{"compound": "Na2Rb2STe", "space_group": "P4mm", "method": "DD-RSH-CAM", "calculated min. direct gap [eV]": 3.571}